Simulation summary

CaRh2GeP [I4mm]; PET-OMAD-S (machine-learned potential); Hill-averaged shear modulus G<sub>H</sub> 63.93 GPa; VRH-averaged elastic modulus E 162.8 GPa; elastic modulus C<sub>11</sub> 209.3 GPa; elastic modulus C<sub>12</sub> 88.46 GPa; elastic modulus C<sub>13</sub> 79.93 GPa; elastic modulus C<sub>33</sub> 169.9 GPa